Simulation summary

Calculations on an O atom (bonded to 1 Ga and 2 Zn; 3.38 Å from the defect) at an O vacancy (charge 0; the missing O was bonded to 3 Ga; nearest metals Ga at 1.4 Å, Ga at 1.7 Å, Ga at 2.4 Å, Zn at 3.4 Å and Zn at 3.7 Å) in amorphous gallium-zinc oxide (1:2 Ga:Zn) with r²SCAN (remark: such values missed their lab check; a learned potential made the glass; includes a lasting rearrangement of the glass) yield a quadrupole coupling C_Q of ¹⁷O of 4.88 MHz and a field-gradient asymmetry η of 0.31.

Calculations on the band of the symmetric Ga-C stretch of CH2 bonded to C and Ga (2 modes per cell) at the reacting site after the step O-H* + GaEt3 → O-GaEt2* + C2H6 on hydroxylated m-HfO2(-111) surface (OH coverage: 2.3 nm⁻² terminal, 2.3 nm⁻² bridging) (supercell cross-section 1.3 nm²) with r2SCAN+rVV10 (remark: such values missed their lab check in r2SCAN+rVV10; the product may have lower forms; less sure, as it couples to atoms that were held) yield a harmonic wavenumber (intensity-weighted mean) of 504 cm-1 and a harmonic wavenumber with D in place of H of 463 cm-1.

Calculations on the ligand-exchange pathway from NbHF4 + AlH3 to NbH2F3 + AlH2F in the gas phase with PW6B95-D3(BJ)//ωB97X-D3(BJ) (remark: not checked against measurements) yield a reaction enthalpy at 298 K of -15.6 kJ/mol.

Calculations on an ordered alloy with Ru substituting for 1 of 16 Cu atoms in copper in Fm-3m, #225 (neutral Im-3m Cu15Ru cell, [110] uniaxial tensile loading, all other stresses relaxed to zero) with r²SCAN (remark: run without spin, though a magnetic state lies lower at the highest stress) yield a transverse strain (along [001], at 1% tensile strain) of -0.9 %, a transverse strain (along [001], at 2.5% tensile strain) of -2.2 %, a transverse strain (along [001], at 5% tensile strain) of -4.7 %, a transverse strain (along [001], at 6.2% tensile strain) of -6.2 %, a transverse strain (along [001], at 6.8% tensile strain) of -6.8 % and a transverse strain (along [001], at 7.5% tensile strain) of -7.7 %.